[r²SCAN+rVV10] BiSnIn2 (#99): D_calc = 8.36 g/cm^3, decomposition energy ΔE_d (compound minus competing phases) = 122 meV per atom, energy of cohesion = 2.72 eV/atom, total DOS at the Fermi energy = 0.51 per eV per atom